Calculated properties

When Cd5Zn2Se7 [R3m, No. 160] is calculated with MACE-MPA-0 (machine-learned potential), the elastic stiffness c44 is 12.42 GPa and the Poisson's ratio (Voigt–Reuss–Hill average) is 0.346.
We ran LDA on the (100) surface of YScGa [P4/nmm] (12.7 Å film) (remark: doubtful: it includes the strain energy of another functional's geometry) and found that its surface energy is 1.3 J/m^2.
When ordered Sn0.5Ge0.25Si0.25(010) surface [Pm, No. 6] (14.8 Å slab, dangling bonds saturated with H) is calculated with PET-OMAD-S (machine-learned potential), the γ (relative to bulk and molecular H2) is 0.277 J/m^2.
When In4GaTe3Se2(11-20) surface [R-3m, No. 166] (6.3-Å-thick slab) is calculated with PBEsol, the vacuum work function is 4.6 eV.